Calculations on monoclinic Hf2V2O8(SO4) [Cc] with r2SCAN shifted to the HSE06 gap yield a refractive index at 589 nm (at 46° from a) of 1.84, a refractive index at 589 nm (along b) of 1.88 and a refractive index at 589 nm (at 11° from c) of 1.88.

With r2SCAN+rVV10 shifted to the HSE06 gap, we obtain for tetragonal Ag2CdSiSe4 [I-42m] a refractive index at 589 nm (across c) of 2.78 and a refractive index at 589 nm (along c) of 2.98.

With r2SCAN+U shifted to the HSE06 gap, we obtain for triclinic SrMgNi(PO4)2 [P-1] a refractive index at 589 nm (at 24° from b) of 1.67, a refractive index at 589 nm (at 12° from c) of 1.69 and a refractive index at 589 nm (at 32° from a) of 1.69.

Calculations on Na2NiMnO4 [P2/m] with r2SCAN+U shifted to the HSE06 gap yield a refractive index at 589 nm (at 32° from c) of 2.06, a refractive index at 589 nm (along b) of 2.33 and a refractive index at 589 nm (at 14° from a) of 2.43.

With r2SCAN shifted to the HSE06 gap, we obtain for trigonal CaSnTeO6 [P312] a refractive index at 589 nm (across c) of 1.86 and a refractive index at 589 nm (along c) of 1.79.

With r2SCAN shifted to the HSE06 gap, we obtain for monoclinic RbYBe2F8 [C2/m] a refractive index at 589 nm (along b) of 1.36, a refractive index at 589 nm (at 8° from a) of 1.36 and a refractive index at 589 nm (nearly perpendicular to the ab plane) of 1.37.

With r2SCAN+rVV10 shifted to the HSE06 gap, we obtain for rhombohedral K3MnSc3Se8 [R-3m] a refractive index at 589 nm (across c) of 2.80 and a refractive index at 589 nm (along c) of 2.59.

Calculations on monoclinic BaVF6 [C2/m] with r2SCAN+U shifted to the HSE06 gap yield a refractive index at 589 nm (at 31° from a) of 1.61, a refractive index at 589 nm (along b) of 1.62 and a refractive index at 589 nm (at 44° from c) of 1.64.

With r2SCAN shifted to the HSE06 gap, we obtain for O-form phosphorus pentoxide a refractive index at 589 nm (along a) of 1.57, a refractive index at 589 nm (along b) of 1.56 and a refractive index at 589 nm (along c) of 1.61. In experiments on P2O5 (Fdd2), the refractive index is 1.578 (O-form, orthorhombic, at 589 nm, middle principal value) and the refractive index is 1.589 (orthorhombic, at 589 nm, greatest principal value, metastable phase).

With r2SCAN+rVV10 shifted to the HSE06 gap, we obtain for monoclinic Zn2(O2)F4 [C2/m] a refractive index at 589 nm (at 34° from a) of 1.46, a refractive index at 589 nm (at 29° from b) of 1.48 and a refractive index at 589 nm (at 26° from c) of 1.53.

With r2SCAN+rVV10 shifted to the HSE06 gap, we obtain for monoclinic C10H8Er2N4O14S [C2/c] a refractive index at 589 nm (at 31° from a) of 1.56, a refractive index at 589 nm (along b) of 1.82 and a refractive index at 589 nm (at 14° from c) of 1.86.

With r2SCAN+rVV10 shifted to the HSE06 gap, we obtain for monoclinic C12H12Br2N8 [C2/c] a refractive index at 589 nm (at 34° from a) of 1.61, a refractive index at 589 nm (along b) of 1.91 and a refractive index at 589 nm (at 45° from c) of 1.95.

Calculations on triclinic K2SiS3 (potassium metathiosilicate) [P-1] with r2SCAN+rVV10 shifted to the HSE06 gap yield a refractive index at 589 nm (at 6° from a) of 1.90, a refractive index at 589 nm (at 45° from b) of 1.99 and a refractive index at 589 nm (at 47° from c) of 2.00.

Calculations on trigonal MgScInCl6 [P-31c] with r2SCAN+rVV10 shifted to the HSE06 gap yield a refractive index at 589 nm (across c) of 1.89 and a refractive index at 589 nm (along c) of 1.92.

With r2SCAN+rVV10 shifted to the HSE06 gap, we obtain for monoclinic Rb3Pm2ScTe6 [C2/m] a refractive index at 589 nm (perpendicular to the ab plane) of 2.65, a refractive index at 589 nm (along b) of 3.04 and a refractive index at 589 nm (along a) of 3.05.

With r2SCAN+U shifted to the HSE06 gap, we obtain for monoclinic Ti17O24N6 [C2] a refractive index at 589 nm (at 13° from a) of 2.05, a refractive index at 589 nm (at 34° from c) of 2.26 and a refractive index at 589 nm (along b) of 2.38.

With r2SCAN+U shifted to the HSE06 gap, we obtain for triclinic LiCrV(PO4)2F2 [P1] a refractive index at 589 nm (at 59° from c) of 1.77, a refractive index at 589 nm (at 24° from b) of 1.86 and a refractive index at 589 nm (at 36° from a) of 2.20.

Calculations on double perovskite Sr2YOsO6 with r2SCAN shifted to the HSE06 gap yield a refractive index at 589 nm (at 8° from a) of 2.23, a refractive index at 589 nm (along b) of 2.23 and a refractive index at 589 nm (nearly perpendicular to the ab plane) of 2.31.

Calculations on Ba3NiTa2O9 [P-3m1] with r2SCAN+U shifted to the HSE06 gap yield a refractive index at 589 nm (across c) of 2.13 and a refractive index at 589 nm (along c) of 2.12.

With r2SCAN shifted to the HSE06 gap, we obtain for rhombohedral Ba9Y2Si6O24 [R-3] a refractive index at 589 nm (across c) of 1.79 and a refractive index at 589 nm (along c) of 1.81.

Calculations on monoclinic In3AsSe3 [Cm] with r2SCAN+rVV10 shifted to the HSE06 gap yield a refractive index at 589 nm (along b) of 2.97, a refractive index at 589 nm (at 17° from c) of 3.11 and a refractive index at 589 nm (at 27° from a) of 3.15.

With r2SCAN+rVV10 shifted to the HSE06 gap, we obtain for rhombohedral K3Ho3NpS8 [R-3m] a refractive index at 589 nm (across c) of 2.22 and a refractive index at 589 nm (along c) of 2.05.

With r2SCAN+U shifted to the HSE06 gap, we obtain for triclinic Na2FeO3 [P-1] a refractive index at 589 nm (at 53° from c) of 2.02, a refractive index at 589 nm (at 43° from c) of 2.53 and a refractive index at 589 nm (at 29° from a) of 2.86.

With r2SCAN shifted to the HSE06 gap, we obtain for trigonal CsTlPbF6 [P312] a refractive index at 589 nm (across c) of 1.59 and a refractive index at 589 nm (along c) of 1.53.